Calculations on the zirconium titanium carbide Zr2Ti3C5 (Immm, orthorhombic) with HSE03 yield a DOS near EF (about ±0.4 eV) of 0.117 states/eV per atom.